First-principles data

| Compound | Symmetry | System | Method | Result |
|---|---|---|---|---|
| PbCd14Te16 | P-42m | interstitial Ag | r2SCAN+rVV10 | effective volume of one added silver atom 7.3 Å3; net spin moment change of the simulation cell after inserting one silver atom 0.00 Bohr magnetons |
| MgHgSn2As4 | I-4 | - | r2SCAN+rVV10 | density 5.71 g/cc; energy relative to competing phases 13 meV per atom; energy of cohesion 2.93 eV atom⁻¹ |
| TaNiBe(100) slab | P4/nmm, no. 129 | - | r2SCAN meta-GGA | surface energy σ 2.70 J m⁻² |
| CsPb26Se26Br | R3m, no. 160 | - | HSEsol | calculated electronic band gap 0.79 eV |